When the gas-phase complex formed between Ti(CH3)Cl3 and (CH3)3CNH2 before protolysis releases CH4 and leaves Ti((CH3)3CNH)Cl3 (in the singlet electronic state) is calculated with PBE0-D3(BJ)//ωB97X-D3(BJ) (remark: not checked against measurements), the enthalpy change from the free reactants at 298 K is -58.8 kJ/mol.
We ran DD-PBE0 on HSE06 geometries on Mg_C-S_C in cubic C (Fd-3m) (charge +1, spin 1/2, about C3v symmetry, nucleus: Mg with 9 C at 1.82 to 2.24 Å and 1 S at 2.16 Å, part of the defect, 1.82 Å from the atom with the most spin) and found that its e²qQ/h for ²⁵Mg is 24.4 MHz and its Voronoi atomic spin population ρ is 0.055 electrons.
When the reaction Al(C2H5)F2* → AlF2* + C2H5* on Al-terminated D023-ZrAl3(110) is calculated with harmonic transition-state theory on RPBE//rev-vdW-DF2, the log10(k1/s⁻¹), forward step, T = 200 °C is 7.6, the log10(k1/s⁻¹), forward step, T = 300 °C is 8.5, the log10(k1/s⁻¹), forward step, T = 400 °C is 9.1, the log10 of the reverse rate coefficient in s⁻¹ per surface site at 300 °C, for unit coverages of the reacting species is 10.5 and the log10 of the reactive sticking probability at 300 °C is 0.0.
When diffusion of O in bulk bcc Nb is calculated with GGA-PBEsol (remark: the same calculation in r2SCAN missed its lab check), the ΔEm, O interstitial is 1.08 eV.
We ran r²SCAN+rVV10 on a surface Hf atom (bonded to 7 O, and to F of the adsorbate; 1.6 Å below the adsorbate-free surface's top heavy atom) beside intact adsorbed SiF2 on amorphous HfO2 with 6.7 OH per nm² (coverage 0.84 per nm²) (remark: one small patch, and a learned potential made the glass) and found that its Hf-O bond length (min) is 2.06 Å, its longest Hf–O bond is 2.38 Å and its distance from surface Hf to the bonded F atom of the adsorbate is 2.45 Å.
When the reaction ZrH2* + F* + H2(g) → ZrH3* + HF(g) at the added Zr atom (originally bonded to 6 F) on β-ZrF4(100) with one added ZrF4 unit (1.54 nm² cell) is calculated with RPBE//r²SCAN+rVV10 (remark: not checked against measurements), the ligand uptake energy (negative = exothermic) is 1.65 eV.
We ran PBE0-D3(BJ)//ωB97X-D3(BJ) on gaseous Fe(CO)4(NCMe) (name: (acetonitrile)tetracarbonyliron) (remark: not checked against measurements; the double hybrid and the other functionals disagree; the ion may have a lower form) and found that its adiabatic electron affinity (anion is a weakly bound complex of fragments) is 1.69 eV.
We ran HSE06-D3(BJ)//r²SCAN+rVV10 on the etch step (*Si)(*SiH)2Si• + COF2(g) → (*Si)(*SiH)2SiF + COF(g) (the dangling bond taking F from COF2) on Si(110) with a monolayer of H (one on each outermost Si atom) (in-plane cell area of 1.25 nm²) (remark: not checked against measurements) and found that its energy change on adsorption of the intact reactant (negative if bound) is -0.19 eV, its reaction energy from separated reactants to separated products is -0.34 eV, its final-state energy relative to the separated reactants (products still adsorbed) is -0.49 eV and its desorption energy E_des of the volatile product is 0.15 eV.
We ran r²SCAN on r²SCAN+rVV10 geometries on Cl_S-doped HfS2 (P-3m1) at 1.04% site fraction, 3.1×10²⁰ Cl/cm³ (periodically doped bulk layered solid, neutral dopants, cell held at the pristine r2SCAN+rVV10 size and shape, no spin-orbit interaction) (remark: not checked against measurements) and found that its relative band velocity at EF (doped/undoped, with the dopant-array band-folding correction) is 0.97, its Fermi-surface spectral weight of the unfolded band is 79 %, its fraction of the band's weight on chlorine at the Fermi surface is 0.2 % and its percentage contribution of the replaced atom to the undoped band at the Fermi level is 0.2 %.
We ran HSE on Hf_Si-Cu_i in α-quartz SiO2 (P3_221) (charge +2, spin 1/2, about C1 symmetry, nucleus: Cu with 4 O at 1.89 to 2.24 Å, part of the defect and with the most spin) (remark: transition-metal guests' couplings missed their lab check; much of the isotropic part may be the PAW potential's error; the orbital term is left out, and may be large) and found that its ⁶³Cu isotropic hyperfine constant is -1.76 MHz.
When Mg at the Σ9 (114)[1-10] symmetric tilt grain boundary in bcc W (dopant on W site, 1.17 dopant atoms/nm²) is calculated with PBEsol + Landauer transport (remark: the same calculation in r2SCAN missed its lab check on pure metals' clean boundaries; may not be converged), the change in specific resistance relative to the clean grain boundary is 0.040 fΩ m², the specific resistance (resistance × area) is 1.26 fΩ m², the average probability of electron reflection is 54.7 % and the Landauer–Büttiker conductance per unit area is 0.4323 ×10¹⁵ S/m².
We ran r²SCAN with HSE06 band edges on K_Y in trigonal YOF (remark: a further charge may be stable) and found that its lower limit of the stable charge states is -2 e.